Simulation summary

r2SCAN predicts that an O atom (bonded to 2 Ga and 1 Zn; 2.56 Å from the defect) at interstitial H (charge -1; as H on metal; nearest metals Ga at 1.7 Å, Zn at 1.7 Å, Ga at 3.0 Å, In at 3.3 Å and Ga at 3.4 Å) in InGaZnO4 in the amorphous phase (remark: not checked against measurements; a learned potential made the glass; the structure isn't a minimum in HSE06; usually not the lowest form at this charge; without the cell's charged background, about 0.2 eV higher per unit of positive charge; with the core hole its sign may differ) has an initial-state O 1s binding energy relative to the average for oxygen in the defect-free film of -0.41 eV and an initial-state contribution to the O 1s binding energy shift, referenced to the same atom with no defect present of -0.50 eV. HSE06-D3//r2SCAN+rVV10 predicts that HNMe2 adsorbed on amorphous SiO2 with 4.1 OH per nm² (molecular adsorption, coverage 0.69 nm⁻²) (remark: the same calculation in r2SCAN+rVV10 missed its lab check; one small patch, and a learned potential made the glass; the surface is metastable, as it has a lower form; at best metastable, as a reacted form is lower in r2SCAN+rVV10) has an adsorbate binding energy E_b (more negative = stronger binding) of -0.99 eV.